Calculated properties

BaPdAg2Ga4 (R-3m, #166), (10-10) slab, 6.3 Å slab by HSE06 → calculated band gap Eg 0.00 eV
La4Cu3S4O4 (Fmm2), neutral O vacancy (site 2 of 2), 30-atom cell by HISS → average DOS within approximately ±0.4 eV of the Fermi level 0.000 states/eV per atom
V6CrMo3Al2 (I4mm, #107) by r2SCAN-L (remark: doubtful: it includes the strain energy of another functional's geometry) → energy relative to the composition-weighted average of V3Cr2Al and V3Mo2Al in their P4/mmm forms 15.84 meV per atom
orthorhombic AgAlO2, (100) slab, 8.0 Å slab by r2SCAN+D3(BJ)-ATM → conduction band minimum below the vacuum level 4.38 eV
ordered HfS1.6Se0.4 (C2/m, #12) by LDA → directionally averaged hole effective mass (harmonic mean) 0.736 m0
Ba3Cu3Si2 (R-3m, #166), neutral V_{Ba} (18-fold site), 32-atom supercell, referenced to the pure elements by r²SCAN → defect formation energy 0.57 eV
YSi3 (I4/mmm), Mo substituting for Y (12-fold site), 1 in 8 by r2SCAN+D3(BJ) → average DOS within approximately ±0.4 eV of the Fermi level 0.402 states/eV per atom
Pd8Au3, thin (100)-oriented layer, slab thickness ca. 8 Å, Miller indices {510} in the underlying cubic lattice, Ni substitution at the outermost Pd positions by r²SCAN → electron work function 4.88 eV
Sr3NiPtO6 (R-3c, #167), neutral F_{i}, cell size N_atoms = 44 by PBEsol → cell spin magnetic moment 9 μB, maximum local spin moment 1.575 μB
Hf4VN4 (I4/m), (110) surface, 4.9 Å film by PET-OMat-S (machine-learned potential) → surface energy per unit area 2.40 J/m^2
Pb7F12Br2 (P-6), Bi substituting for Pb (4-fold site), 1 in 14 by HSE06 (remark: doubtful: the cell's symmetry or starting geometry may have kept it from a lower structure) → energy of substitution 2.20 eV
BaSb3 (C2/m), Sn substituting for Sb (3-fold site), 1 in 24 by PBEsol → average DOS within approximately ±0.4 eV of the Fermi level 0.237 states/eV per atom
PbO (P212121, #19) by MACE-MPA-0 (machine-learned potential) → enthalpy of formation -1.19 eV atom⁻¹ [experimental value: PbO (litharge, tetragonal, B10 type, P4/nmm): formation enthalpy = -219.2 kJ/mol (298 K)]
Fe8Al7Pt (I4/mmm, #139), pair in the close arrangement by r²SCAN (remark: doubtful: it includes the strain energy of another functional's geometry) → pair interaction energy (negative = attractive) -4.890 eV
AgMnSe2 (P-3m1, #164), (10-10) slab, 13.0 Å slab by PBEsol → average DOS within approximately ±0.2 eV of the Fermi level 0.359 states/eV per atom, spin polarisation in the vicinity of the Fermi level 80.05 %, maximum local spin moment 3.840 μB
Ta6CrRu (I4/mmm, #139), Mn_{Ru}, 1 out of 4 by SevenNet-0 (machine-learned potential) → energy of substitution 0.55 eV
ordered In0.25Al0.75P (Pm, #6), neutral In_{P} (site 1 of 4), cell size N_atoms = 32 by HSE06 → calculated HOMO-LUMO gap 0.597 eV, cell spin magnetic moment 2 μB, maximum local spin moment 0.355 μB
GeSi4C4Sn (Cm), neutral C-on-Si antisite (4-fold site), 30-atom cell by r²SCAN (remark: doubtful: the cells may differ in a second way, such as a distortion that only some of them made, so their differences needn't come from the stated change) → average DOS within approximately ±0.4 eV of the Fermi level 0.089 states/eV per atom
GaAl3N2SbAs (Cm) by HSE06 → average DOS within approximately ±0.4 eV of the Fermi level 0.206 states/eV per atom
CsBr, thin (10-10)-oriented layer, thickness ≈ 13 Å, K substituted for the outermost Cs by PBEsol → VBM depth below vacuum 5.42 eV
HfPd2Cu (P4/mmm, #123), (110) slab, 4.7 Å slab by HSE06 (remark: doubtful: it includes the strain energy of another functional's geometry) → surface energy per unit area 1.45 J/m^2
SrMg4Ag2 (P42/mnm), (001) surface, 9.1 Å film by r²SCAN → average DOS within approximately ±0.2 eV of the Fermi level 0.319 states/eV per atom
SnSiGe2 (Pmc21), (010) surface, 21.3 Å film, hydrogen-capped by r²SCAN → conduction band minimum below the vacuum level 3.85 eV
Pb4CdS5 (Immm, #71), (010) slab, 11.7 Å slab by r²SCAN → surface energy per unit area 0.17 J/m^2